Computed values

At the PET-OMAD-S (machine-learned potential) level, KCd4As3 in R-3m shows an E_f of -0.21 eV atom⁻¹.

At the DFT-PBEsol level, Co3Ni3Sb2 in P4mm (+1% uniaxial strain along [100], other dimensions held) shows a D(E) averaged from about 0.2 eV below to about 0.2 eV above EF of 0.758 states/eV per atom, a DOS spin polarization near EF of -23.97 %, a maximum site-projected spin moment of 0.568 Bohr magnetons, a strain-induced change in total energy of 1.132 meV/atom and a σ (uniaxial, tension positive) of 3.108 GPa.

At the revPBE level, trigonal MgSnAs₂ in P3m1 (remark: doubtful) shows an elastic stiffness constant C44 of 13.88 GPa, a Poisson's ratio from the Hill-averaged bulk and shear moduli of 0.314, a longitudinal wave velocity of the polycrystalline aggregate of 3.908 km s⁻¹, a polycrystalline shear wave velocity of 2.034 km s⁻¹ and a θD from the mean sound velocity of 218.1 K.

At the DFT-PBE level, VN in P-6m2 (on the lattice of NbN) (remark: without LO-TO splitting) shows a top zone-centre optical mode of 367 1/cm.

At the PET-OMat-S (machine-learned potential) level, trigonal PbCdSe₂ in P3m1 shows a V/N of 34.9 Å³/atom.

At the MACE-MPA-0 (machine-learned potential) level, trigonal HfSiC₂ in P3m1 (remark: doubtful: it relaxed to a cell whose proportions differ from the given one's by over 8%) shows an E_f of -0.08 eV atom⁻¹.

At the BLYP level, orthorhombic Ta₂NbSi₆ in C222 shows a theoretical bandgap of 0.00 eV.

At the DFT-PBEsol level, HfZrCN in R3m (-2.25% biaxial strain in the (0001) plane) shows a V/N of 11.7 Å³/atom.